Computed values

Within r2SCAN meta-GGA, Ag6Zn6Sn (Immm) is found to have an occupation n_5p per Sn atom of 3.3 and an occupied Sn 5p band center relative to the Fermi level of -3.07 eV.

Within r2SCAN meta-GGA, CuCdF5 (P-1) is found to have an occupation n_3d per Cu atom of 8.7, an occupied Cu 3d band centre relative to the VBM of -3.64 eV, an occupation n_4d per Cd atom of 9.9, an occupied Cd 4d band centre relative to the VBM of -5.19 eV, an occupation n_2p per F atom of 5.7 and an occupied F 2p band centre relative to the VBM of -2.44 eV.

LaMg2AuGa (I4mm) was studied in r2SCAN meta-GGA, where its occupation n_5d per La atom equals 2.2, its occupied La 5d band center relative to the Fermi level equals -1.81 eV, its occupation n_4f per La atom equals 0.1, its occupied La 4f band center relative to the Fermi level equals -1.28 eV, its occupation n_5d per Au atom equals 9.7 and its occupied Au 5d band center relative to the Fermi level equals -4.89 eV.

RbPoO2(OH) (P-1) was studied in r2SCAN meta-GGA, where its occupation n_4p per Rb atom equals 6.0, its occupied Rb 4p band centre relative to the VBM equals -9.24 eV, its occupation n_6p per Po atom equals 1.8, its occupied Po 6p band centre relative to the VBM equals -3.79 eV, its occupation n_2p per O atom equals 5.0 and its occupied O 2p band centre relative to the VBM equals -2.08 eV.

Tl3La2ScTe6 (C2/m) was studied in r2SCAN+rVV10, where its occupation n_3d per Sc atom equals 1.6, its occupied Sc 3d band centre relative to the VBM equals -2.38 eV, its occupation n_5s per Te atom equals 1.7, its occupied Te 5s band centre relative to the VBM equals -10.91 eV, its occupation n_5p per Te atom equals 4.5 and its occupied Te 5p band centre relative to the VBM equals -2.42 eV.

USnTe4 (Cmc2_1) was studied in r2SCAN+rVV10, where its occupation n_6d per U atom equals 2.6, its occupation n_5f per U atom equals 2.9, its occupied U 5f band centre relative to the VBM equals -0.74 eV, its occupation n_5s per Sn atom equals 1.9, its occupied Sn 5s band centre relative to the VBM equals -5.81 eV and its occupation n_5p per Sn atom equals 2.0.

NaTl3Be2F8 (P-3m1) was studied in r2SCAN meta-GGA, where its occupation n_6s per Tl atom equals 1.8, its occupied Tl 6s band centre relative to the VBM equals -1.84 eV, its occupation n_6p per Tl atom equals 0.4, its occupied Tl 6p band centre relative to the VBM equals -3.16 eV, its occupation n_2p per F atom equals 5.6 and its occupied F 2p band centre relative to the VBM equals -2.90 eV.

Within r2SCAN+U+rVV10, CuMnBr5 (C2/c) is found to have an occupation n_3d per Cu atom of 9.5, an occupied Cu 3d band center relative to the Fermi level of -3.70 eV, an occupation n_3d per Mn atom of 5.2, an occupied Mn 3d band center relative to the Fermi level of -4.06 eV, an occupation n_4p per Br atom of 5.4 and an occupied Br 4p band center relative to the Fermi level of -2.26 eV.

Y2Co3NiAs4 (P-4m2) was studied in r2SCAN meta-GGA, where its occupation n_4d per Y atom equals 2.2, its occupation n_3d per Co atom equals 8.0, its occupied Co 3d band center relative to the Fermi level equals -1.99 eV, its occupation n_3d per Ni atom equals 8.9, its occupied Ni 3d band center relative to the Fermi level equals -2.07 eV and its occupation n_4s per As atom equals 1.6.

Within r2SCAN+rVV10, Ba4TeAt4 (C2/m) is found to have an occupation n_6p per At atom of 5.7 and an occupied At 6p band center relative to the Fermi level of -4.73 eV.

Within r2SCAN meta-GGA, RbNaN4 (I4_1/amd) is found to have an occupation n_4p per Rb atom of 6.0, an occupied Rb 4p band center relative to the Fermi level of -13.09 eV, an occupation n_2p per N atom of 3.4 and an occupied N 2p band center relative to the Fermi level of -7.42 eV.

C36H16N4O2 (P-1) was studied in r2SCAN+rVV10, where its occupation n_2p per C atom equals 2.6, its occupied C 2p band centre relative to the VBM equals -5.51 eV, its occupation n_1s per H atom equals 0.7, its occupied H 1s band centre relative to the VBM equals -6.31 eV, its occupation n_2p per O atom equals 4.6 and its occupied O 2p band centre relative to the VBM equals -4.01 eV.

C15H14N2O4 (C2/c) was studied in r2SCAN+rVV10, where its occupation n_2p per N atom equals 3.6 and its occupied N 2p band centre relative to the VBM equals -3.11 eV.

BaSrPd4Si2 (P-6m2) was studied in r2SCAN meta-GGA, where its occupation n_5p per Ba atom equals 6.0, its occupied Ba 5p band center relative to the Fermi level equals -13.89 eV, its occupation n_4d per Pd atom equals 9.4, its occupied Pd 4d band center relative to the Fermi level equals -3.42 eV, its occupation n_3p per Si atom equals 3.1 and its occupied Si 3p band center relative to the Fermi level equals -3.21 eV.

Within r2SCAN+rVV10, pilsenite (Bi4Te3) is found to have an occupation n_5p per Te atom of 4.3 and an occupied Te 5p band center relative to the Fermi level of -3.12 eV.

La6CoPtAu2 (P2_1/c) was studied in r2SCAN meta-GGA, where its occupation n_5d per Pt atom equals 8.9, its occupied Pt 5d band center relative to the Fermi level equals -3.91 eV, its occupation n_5d per Au atom equals 9.5 and its occupied Au 5d band center relative to the Fermi level equals -5.03 eV.

Nb2RuGa3 (P6_3/mmc) was studied in r2SCAN meta-GGA, where its occupation n_4d per Nb atom equals 4.2, its occupied Nb 4d band center relative to the Fermi level equals -1.99 eV, its occupation n_4d per Ru atom equals 7.4, its occupied Ru 4d band center relative to the Fermi level equals -2.54 eV, its occupation n_4s per Ga atom equals 0.9 and its occupied Ga 4s band center relative to the Fermi level equals -7.61 eV.

Zr2TiTe4 (C2/m) was studied in r2SCAN+rVV10, where its occupation n_5p per Te atom equals 4.4 and its occupied Te 5p band center relative to the Fermi level equals -3.57 eV.

Within r2SCAN+rVV10, Rb2CeY2S6 (C2/m) is found to have an occupation n_3p per S atom of 4.8 and an occupied S 3p band centre relative to the VBM of -1.17 eV.

Li2PdSb (F-43m) was studied in r2SCAN meta-GGA, where its occupation n_4d per Pd atom equals 9.5, its occupied Pd 4d band center relative to the Fermi level equals -3.04 eV, its occupation n_5s per Sb atom equals 1.6, its occupied Sb 5s band center relative to the Fermi level equals -9.85 eV, its occupation n_5p per Sb atom equals 4.1 and its occupied Sb 5p band center relative to the Fermi level equals -3.10 eV.

La2Rh2Pd (Immm) was studied in r2SCAN meta-GGA, where its occupation n_5d per La atom equals 2.1, its occupied La 5d band center relative to the Fermi level equals -2.45 eV, its occupation n_4f per La atom equals 0.2, its occupied La 4f band center relative to the Fermi level equals -1.93 eV, its occupation n_4d per Rh atom equals 8.3 and its occupied Rh 4d band center relative to the Fermi level equals -2.21 eV.

Mn(H2PO2)2 (R-3) was studied in r2SCAN meta-GGA, where its occupation n_2p per O atom equals 5.1 and its occupied O 2p band centre relative to the VBM equals -4.50 eV.

Within r2SCAN meta-GGA, ScNiRh4Ga2 (P4/mmm) is found to have an occupation n_3d per Sc atom of 1.8, an occupied Sc 3d band center relative to the Fermi level of -2.92 eV, an occupation n_3d per Ni atom of 8.6, an occupied Ni 3d band center relative to the Fermi level of -2.33 eV, an occupation n_4d per Rh atom of 8.4 and an occupied Rh 4d band center relative to the Fermi level of -2.77 eV.

HoPtIn (P-62m) was studied in r2SCAN meta-GGA, where its occupation n_5p per In atom equals 2.2 and its occupied In 5p band center relative to the Fermi level equals -2.82 eV.

CdMnCrS4 (Imma) was studied in r2SCAN meta-GGA, where its occupation n_4d per Cd atom equals 10, its occupied Cd 4d band center relative to the Fermi level equals -8.74 eV, its occupation n_3d per Mn atom equals 5.2, its occupied Mn 3d band center relative to the Fermi level equals -3.61 eV, its occupation n_3d per Cr atom equals 4.6 and its occupied Cr 3d band center relative to the Fermi level equals -2.69 eV.

Sc12Cu6In (Im-3) was studied in r2SCAN meta-GGA, where its occupation n_5p per In atom equals 3.2 and its occupied In 5p band center relative to the Fermi level equals -2.05 eV.

Within r2SCAN meta-GGA, YRuPdGe2 (I-4m2) is found to have an occupation n_4d per Y atom of 2.0, an occupied Y 4d band center relative to the Fermi level of -2.77 eV, an occupation n_4d per Ru atom of 7.5, an occupied Ru 4d band center relative to the Fermi level of -2.49 eV, an occupation n_4d per Pd atom of 9.2 and an occupied Pd 4d band center relative to the Fermi level of -4.23 eV.

Within r2SCAN meta-GGA, NaRhF5 (C2/c) is found to have an occupation n_4d per Rh atom of 6.6, an occupied Rh 4d band centre relative to the VBM of -3.33 eV, an occupation n_2p per F atom of 5.5 and an occupied F 2p band centre relative to the VBM of -3.65 eV.

SrCaLa2In4 (R-3m) was studied in r2SCAN meta-GGA, where its occupation n_5d per La atom equals 2.3, its occupied La 5d band center relative to the Fermi level equals -2.01 eV, its occupation n_4f per La atom equals 0.2, its occupied La 4f band center relative to the Fermi level equals -0.82 eV, its occupation n_5s per In atom equals 1.4 and its occupied In 5s band center relative to the Fermi level equals -5.38 eV.

MgFeTiO4 (P41) was studied in r2SCAN+U, where its occupation n_3d per Fe atom equals 6.2, its occupied Fe 3d band centre relative to the VBM equals -3.50 eV, its occupation n_3d per Ti atom equals 1.9, its occupied Ti 3d band centre relative to the VBM equals -5.02 eV, its occupation n_2p per O atom equals 5.2 and its occupied O 2p band centre relative to the VBM equals -4.22 eV.

Within r2SCAN+rVV10, ScPSe3 (R-3) is found to have an occupation n_3d per Sc atom of 1.7, an occupied Sc 3d band center relative to the Fermi level of -3.42 eV, an occupation n_3p per P atom of 3.0, an occupation n_4p per Se atom of 4.5 and an occupied Se 4p band center relative to the Fermi level of -4.15 eV.

Within r2SCAN meta-GGA, Sc2PdAl3 (P6_3/mmc) is found to have an occupation n_3d per Sc atom of 1.8, an occupied Sc 3d band center relative to the Fermi level of -1.63 eV, an occupation n_4d per Pd atom of 9.3, an occupied Pd 4d band center relative to the Fermi level of -3.97 eV, an occupation n_3p per Al atom of 2.5 and an occupied Al 3p band center relative to the Fermi level of -3.21 eV.